First-principles data

Gd3IrGa2AlGe2 (space group Amm2)
functional: r²SCAN
formation enthalpy: -0.9 eV atom⁻¹

CaNiO9P2Sb (space group Pnma, #62)
functional: r2SCAN+U
formation enthalpy: -2.3 eV atom⁻¹